Q: What does r²SCAN give for a 2D sheet of MoTe₂ (molybdenum(IV) telluride)?
A: The average in-plane Young's modulus Y2D is 82.20 N/m.